Calculations on a single Cu adatom on Al(111) under 3% of biaxial tension with transition-state theory on RPBE with r2SCAN+rVV10's prefactor (remark: not checked against measurements; the prefactor is assumed, and may be tenfold off) yield a per-path rate constant for adatom exchange with a surface atom at 25 °C of 1.8e+09 s⁻¹, a per-path rate constant for adatom exchange with a surface atom at 100 °C of 7.8e+09 s⁻¹, a per-path rate constant for adatom exchange with a surface atom at 250 °C of 4.2e+10 s⁻¹ and a per-path rate constant for adatom exchange with a surface atom at 400 °C of 1.1e+11 s⁻¹. Calculations on a single Co adatom on Cu(100) with Bi in a quarter of its top layer with transition-state theory on r2SCAN+rVV10 (remark: not checked against measurements; the adatom is metastable, as it's lower once it enters or rearranges the surface; the added element's arrangement is assumed; the prefactor is assumed, and may be tenfold off) yield a per-path rate constant for adatom exchange with a surface atom at 25 °C of 7e+10 s⁻¹ and a per-path rate constant for adatom exchange with a surface atom at 100 °C of 1.5e+11 s⁻¹. With transition-state theory on RPBE with PBEsol's prefactor, we obtain for a single Pt adatom on Rh(110) (remark: the same calculation in r2SCAN+rVV10 missed its lab check on barriers; the prefactor is assumed, and may be tenfold off) a per-path rate constant for adatom exchange with a surface atom at 25 °C of 0.0031 s⁻¹, a per-path rate constant for adatom exchange with a surface atom at 100 °C of 2.8 s⁻¹, a per-path rate constant for adatom exchange with a surface atom at 250 °C of 6400 s⁻¹ and a per-path rate constant for adatom exchange with a surface atom at 400 °C of 470000 s⁻¹. With transition-state theory on r2SCAN+rVV10 with RPBE's prefactor, we obtain for Nb_1 on Fe(100) (remark: this method missed its lab check on barriers; functionals disagree on its spin; the prefactor is assumed, and may be tenfold off) a per-path rate constant for adatom exchange with a surface atom at 25 °C of 0.00023 s⁻¹, a per-path rate constant for adatom exchange with a surface atom at 100 °C of 0.35 s⁻¹, a per-path rate constant for adatom exchange with a surface atom at 250 °C of 1500 s⁻¹ and a per-path rate constant for adatom exchange with a surface atom at 400 °C of 160000 s⁻¹. Calculations on an individual cobalt adatom on a two-monolayer pseudomorphic titanium film on Ta(110) with transition-state theory on r2SCAN+rVV10 with PBEsol's prefactor (remark: not checked against measurements; functionals disagree on its spin; the added element's arrangement is assumed; the prefactor is assumed, and may be tenfold off) yield a per-path rate constant for adatom exchange with a surface atom at 25 °C of 0.15 s⁻¹, a per-path rate constant for adatom exchange with a surface atom at 100 °C of 66 s⁻¹, a per-path rate constant for adatom exchange with a surface atom at 250 °C of 70000 s⁻¹ and a per-path rate constant for adatom exchange with a surface atom at 400 °C of 3.3e+06 s⁻¹.